DFT results

PBEsol predicts that a neutral Sc vacancy in MgSc2In (Cmcm) (32-atom cell) has an electronic DOS in a window of about ±0.4 eV centered on the Fermi energy of 0.831 states/eV per atom.

PBEsol predicts that Sn4Ge3C (P-43m, cubic) has an electronic DOS in a window of about ±0.4 eV centered on the Fermi energy of 0.175 states/eV per atom and a SnC–SnGe mixing energy (F-43m endmembers as reference) of 144.9 meV atom⁻¹.

PET-MAD-S 1.6 (machine-learned potential) predicts that Pb3Mg2S3Se2 (R-3m, rhombohedral) has a formation enthalpy of -1.0 eV per atom.

HLE17 predicts that Sr3AsSb (Pmmn, orthorhombic) has a theoretical largest spacing between adjacent energy levels near the Fermi level of 1.443 eV and a theoretical E_LUMO − E_HOMO of 1.443 eV.

WC gives the cubic Li2S (110) surface (4.0 Å thin film) an E_vac − E_VBM of 5.2 eV.

PET-MAD-S 1.6 (machine-learned potential) gives the Sn(Ga) defect in GaCdSbTe (R3m, rhombohedral) (site fraction 1/7) a substitution energy of 0.6 eV.

HSE06 predicts that the In5Co (100) surface (I4/mcm, tetragonal) (3.5 Å thin film) has a spin polarization near EF of 56.13 % and a largest local spin magnetic moment μ_spin of 1.601 Bohr magnetons.

rVV10 gives the neutral V(Si) defect (site 2 of 3) in SnSi9 (I-4, tetragonal) (30-atom host supercell, Sn-rich regime) (remark: doubtful: it includes the strain energy of another functional's geometry) a formation energy E_f of 2.6 eV.

HSE06 gives a neutral Mg-on-Na antisite in KNaMg2Bi2 (P4mm) (24-atom cell, from the pure elements) (remark: doubtful: it includes the strain energy of another functional's geometry) a formation energy E_f of 1.4 eV.

PBEsol predicts that the CoTaZrSi2 (100) surface (I-4m2, tetragonal) (7.5 Å thin film) has an electronic DOS in a window of about ±0.2 eV centered on the Fermi energy of 0.837 states/eV per atom, a spin polarization near EF of -1.66 % and a largest local spin magnetic moment μ_spin of 0.069 Bohr magnetons.

PBEsol gives the neutral V(Co) defect in CoRuTa (P63/mmc, hexagonal) (36-atom cell, chemical potentials of the pure elements) a formation energy E_f of 1.0 eV.

HSE06 gives the neutral V(Al) defect (site 2 of 2) in Al6Ag6La (C2/m, monoclinic) (26-atom cell, chemical potentials of the pure elements) (remark: doubtful: it includes the strain energy of another functional's geometry) a formation energy E_f of 0.8 eV.

LDA gives the Ge(Sb) defect (11-fold site) in Li2Sb (P-62c, hexagonal) (site fraction 1/12) (remark: doubtful: it includes the strain energy of another functional's geometry) a substitution energy of 1.2 eV.

r2SCAN predicts that CeCuOTe (P4/nmm) has a largest local spin magnetic moment μ_spin of 0.921 Bohr magnetons.

PBEsol predicts that a (110) film of Sc3BC3 (about 12 Å thick (on the ordered crystal's own axes)) has a work function φ of 3.8 eV.

r2SCAN+D3(BJ) gives Cu substituting for Cd (site 2 of 3) in Cd3Zn4Te7 (R3m) (1 in 9) (remark: doubtful: the moment doesn't fit the electron count, so bands are partly filled on this k-mesh) a cell spin magnetic moment of 0.556 Bohr magnetons and a largest local spin magnetic moment μ_spin of 0.113 Bohr magnetons.